DFT results

At the PET-OMat-S+D3(BJ) (machine-learned potential) level, ZnBe₄Te₅ [I-4m2] shows a G_VRH of 35.57 GPa, a VRH Young's modulus of 88.63 GPa, an elastic stiffness coefficient c11 of 111.6 GPa, an elastic stiffness coefficient c12 of 20.26 GPa, an elastic stiffness coefficient c13 of 41.84 GPa and an elastic stiffness coefficient c33 of 92.17 GPa.
According to hybrid DFT (HSE06), ordered Mg₀.₅Zn₀.₅Se [Pmm2] has a theoretical density of 4.165 g/cm3 and an average distance from each atom to its closest neighbor of 2.503 angstrom.
According to MACE-MPA-0 (machine-learned potential), CaB₂Se₄ [Cccm] has a ΔHf of -0.61 eV per atom.
According to DFT (r2SCAN), O [P4₂/mnm] (at 4.5 GPa) has a maximum local spin moment of 0.659 μB.